Calculated properties

Formula, Symmetry, System, lab value, Theory, Remark, Result
SnPb3S4, Pm-3m, -, -, DFT (LDA), -, B0 66 GPa
trigonal AlGa2P3, P3m1, "(11-20)-oriented surface, 3.9 Å thick film", -, DFT-PBE, -, avg. NN distance rNN 2.303 Å; film thickness (nucleus to nucleus) 2.343 Å; minimum atomic pair distance r_min 2.301 Å
monoclinic VHfO4, P21, "(001)-oriented surface, 14.9 Å thick film", -, hybrid DFT (HSE06), "doubtful: the step to a band edge, which was taken from another method's bands, may not hold here", theoretical energy gap 1.96 eV
monoclinic GeSi2O6, C2, "Al substitutional on Si (AlSi), 12.5% Al-doped", -, DFT (r2SCAN), -, net μ_spin per cell 1 Bohr magnetons; largest local magnetic moment (spin contribution) 0.192 Bohr magnetons
elemental silicon, -, -, "band gap 1.12 eV (adamantine, 300 K)", WC, -, theoretical energy gap 0.48 eV
monoclinic CuAl, C2/m, "(100)-oriented surface, 12.9 Å thick film", -, DFT-PBE, -, avg. NN distance rNN 2.585 Å; film thickness (nucleus to nucleus) 10.84 Å; minimum atomic pair distance r_min 2.562 Å
CdHgI4, P-4m2, -, -, MACE-MPA-0+D3(BJ) (machine-learned potential), -, E_f -0.74 eV/atom
In6TeSe3S2, -, "I substitutional on S (IS) in a sheet, 1 out of 6", -, DFT-PBEsol, doubtful, work function φ 3.98 eV
monoclinic GeSi2, Cm, "Ga substitutional on Ge (GaGe) (site 4 of 4), 1 out of 12", -, DFT-PBE, -, lattice parameter along the a axis 14.65 Å; b 3.906 Å; lattice parameter c 9.404 Å; mean dopant–neighbour distance over the 4 closest atoms 2.425 Å; atomic volume change ΔΩ/Ω0 0.132 %
rhombohedral Al2YLaO6, R32, "Zr substitutional on Y (ZrY), 1 out of 4", -, DFT-PBE, doubtful, largest local magnetic moment (spin contribution) 0.632 Bohr magnetons
trigonal Al2GaP2As, P3m1, "neutral Cu interstitial defect (Cu(i)), 24-atom cell, μi = μi(pure element)", -, MACE-MPA-0+D3(BJ) (machine-learned potential), -, energy of formation 1.51 eV
trigonal MoNbTi2N4, P3m1, "neutral N monovacancy (VN) (next to 3 Nb and 3 Ti), 32 atoms per supercell", -, DFT-PBEsol, -, mean density of states in a window of roughly ±0.4 eV centred on EF 0.520 states/eV per atom; electron spin polarization in an energy window around EF 1.33 %; largest local magnetic moment (spin contribution) 0.389 Bohr magnetons
MgZnF4, Cmmm, "(100) surface, 6.7 Å film", -, HSE06@PBE, -, theoretical energy gap 6.65 eV
Ga2AlSb3, P3m1, "(11-20) surface, 4.4 Å film", -, HSE06@PBE, -, theoretical energy gap 1.65 eV
trigonal Ga6As5N, P31m, -, -, MACE-MPA-0+D3(BJ) (machine-learned potential), -, B0 69 GPa
AlZr2N MAX phase, -, "B substitutional on N (BN), 1 out of 8", -, DFT-PBE, -, substitution energy E_sub 2.25 eV